Calculated properties

In3ZnLa (#119)
functional: r²SCAN
nearest-neighbour In–In distance: 2.73 Å
Zn–In nearest-neighbor distance: 2.81 Å
La–In nearest-neighbor distance: 3.57 Å

SrCuRuO5 (C2/c)
functional: r²SCAN
Cu–O nearest-neighbor distance: 1.85 Å
Ru–O nearest-neighbor distance: 1.90 Å
Sr–O nearest-neighbor distance: 2.50 Å

Ta6Mo5Cr (Immm)
functional: r²SCAN
Ta–Mo nearest-neighbor distance: 2.75 Å
Ta–Cr nearest-neighbor distance: 2.79 Å

PbNaB5O9 (#14)
functional: r²SCAN
B–O nearest-neighbor distance: 1.33 Å
Pb–O nearest-neighbor distance: 2.22 Å
Na–O nearest-neighbor distance: 2.38 Å